Crystal, Space group, Case, Theory, Remark, Result
AgCu2VSe4, P-42m, -, PET-OMAD-S (machine-learned potential), -, shear modulus (Hill average) 16.17 GPa; Young's modulus (Hill average) 41.60 GPa; elastic constant C11 66.21 GPa; elastic constant C12 17.23 GPa; elastic constant C13 16.86 GPa; elastic constant C33 58.02 GPa
ZrPt2Ga, P63/mmc, -, PBEsol, -, bulk modulus 196 GPa
NbVO5, Pmn21, +0.8% biaxial strain in the (001) plane, HSE06, -, computed band gap 3.29 eV
In2SbSe, P4/mmm, -, r2SCAN, -, volume 26.5 Å³ per atom
Cs3SO4Cl, P-43m, -, r2SCAN, -, volume 28.3 Å³ per atom
sodium cadmium phosphide NaCdP, F-43m, -, PBEsol, doubtful: the gap is so narrow that the bands may be crossed or inverted, computed band gap 0.12 eV
CaSr3N2Br2, Pm, -, PBEsol, -, volume 22.9 Å³ per atom
Ta3NbAs4O4, P1, -, r2SCAN, -, volume 15.6 Å³ per atom
strontium niobium oxide Sr2NbO4, I4/mmm, +1% uniaxial strain along [110], r2SCAN, -, mean transverse strain -0.334 %
ordered Sc0.4In0.6N, Imm2, -, PBEsol, -, electron effective mass 0.25 electron masses
cadmium mercury zinc telluride CdHgZn2Te4, Cm, -, r2SCAN, -, formation energy -0.45 eV per atom
Li-Ti-Rh-Pb compound LiTiRhPb, F-43m, -, rSCAN, -, formation energy -0.49 eV per atom